Simulation summary

FeNb2 in No. 140 by DFT-PBEsol -> density of states within about 0.4 eV of the Fermi level 1.175 states/eV per atom
Al4CuCo3 (110) in No. 123, 10.0 Å thick film by DFT-r2SCAN -> density of states within about 0.2 eV of the Fermi level 0.545 states/eV per atom